Computed values

Compound & Symmetry & Theory & Griffith fracture toughness (RPA) [MPa √m] \\
\hline
BaZnBe2O4 & P-62c & derived from r²SCAN, and from the RPA on the lowest face (on RPBE's orbitals, with r²SCAN's relaxation) & 0.552 \\
rhombohedral CuScO$_2$ & - & derived from r²SCAN, and from the RPA on the lowest face (on RPBE's orbitals, with r²SCAN's relaxation) & 0.501 \\
AlSbO$_4$ & Cmmm & derived from r²SCAN, and from the RPA on the lowest face (on RPBE's orbitals, with r²SCAN's relaxation) & 0.743 \\
Sr$_2$Ca$_2$P$_2$O & I4/mmm & derived from r²SCAN+rVV10, and from the RPA on the lowest face (on RPBE's orbitals, with r²SCAN+rVV10's relaxation) & 0.38 \\